Computed values

* monoclinic TiNbGe2Si2 (space group C2, #5), (100) surface, 6.4 Å thick: GGA-PBEsol surface energy γ 1.95 J/m2
* tetragonal ScAlN2 (space group P4/mmm, #123), neutral Sc vacancy, 64-atom supercell, elemental reference states: r2SCAN+rVV10 ΔEf 9.70 eV
* InGaS2, Cd substitutional on Ga in a sheet, 1-in-9 replacement: GGA-PBEsol (remark: doubtful) VBM depth below vacuum 6.17 eV
* monoclinic In4Se3S (space group Cm, #8): PBE+D3(BJ) mean interlayer distance 8.250 Å
* Sc3C2F (space group P-3m1), neutral F vacancy, 24-atom cell: r²SCAN maximum atom-resolved spin moment 0.043 μB
* Zr4N4Cl3Br, free-standing 2D crystal: HSE06@PBE computed band gap 3.14 eV
* monoclinic Mg2Cd2HgTe3Se2 (space group C2, #5): r²SCAN calculated density 5.279 g/cc, ⟨dNN⟩ 2.670 Å, cell length a 14.15 Å, lattice constant b 6.341 Å, c-axis lattice parameter 10.02 Å, interaxial angle β in the conventional cell 134.8 degrees
* orthorhombic NaIO2F2 (space group Cmcm, #63), Hg substitutional on Na, 1-in-4 replacement: HSE computed widest gap in the density of states around EF 2.953 eV, computed occupied-unoccupied gap 1.205 eV, maximum atom-resolved spin moment 0.486 μB
* monoclinic MoW2GeSi5 (space group Cm, #8): LDA (VWN) electronic density of states near the Fermi level (within about 0.4 eV) 0.154 states/eV per atom
* monoclinic PdTa2S3Se3 (space group Cm, #8): PBE+D3(BJ) cell volume per atom 20.0 A^3/atom
* ZrTiO4 (space group C2/m): GGA-PBE minimum interatomic distance 1.877 Å
* hexagonal BN (space group P-6m2, #187), free-standing 2D crystal, thickness 1 layer: LDA VBM depth below vacuum 6.09 eV
* clausthalite (PbSe): GGA-PBEsol cell length a 6.104 Å, calculated density 8.359 g/cc, ⟨dNN⟩ 3.052 Å, average distance from Pb to its 6 nearest neighbors 3.052 Å [measured: a = 6.121 Å (rock-salt), density = 8.1 g/cm³ (300 K)]
* tetragonal HfZrGe2O8 (space group I-4, #82), neutral O vacancy (site 2 of 2), 24-atom supercell, elemental reference states: GGA-PBE (remark: doubtful: it includes the strain energy of another functional's geometry) ΔEf 3.55 eV
* orthorhombic Cs2SnBr2I4 (space group Imm2, #44), (110) surface, 6.9 Å thick: GGA-PBE VBM depth below vacuum 5.81 eV
* β-Si3N4, O substitutional on N (site 2 of 2), 1-in-16 replacement: LDA (remark: doubtful: it includes the strain energy of another functional's geometry) substitution energy E_sub 1.45 eV